With PBEsol ΔSCF on r2SCAN+rVV10 geometries, we obtain for a C atom (in C8H11O2Si; bonded to H and 2 C; one of 5 alike) of reacted SiPh(OMe)3 (split into C8H11O2Si (on O) and CH3O (on Si)) on dried amorphous SiO2, with strained, exposed Si and 1.4 free OH per nm² (coverage 0.69 per nm²) (remark: not checked against measurements; one small patch, and a learned potential made the glass; the surface is metastable, as it has a lower form; other products may be lower) a core-level C 1s binding-energy shift (relative to C bonded to H and 2 C in gaseous SiPh(OMe)3, 1.39 and 1.39 Å from its heavy neighbours) of -0.62 eV.